Task: estimate the DFT-r2SCAN result for a Zn atom (bonded to 5 O; 3.51 Å from the defect) at an O vacancy (charge +2; the missing O was bonded to 1 In, 2 Ga and 1 Zn; nearest metals Ga at 2.3 Å, In at 2.4 Å, Ga at 2.5 Å, Ga at 2.8 Å and Zn at 2.9 Å) in amorphous InGaZnO4 (remark: such values missed their lab check; a learned potential made the glass; the sign means little, as η is near 1).
Answer: C_Q(⁶⁷Zn) 19.7 MHz and quadrupolar asymmetry parameter ηQ 0.90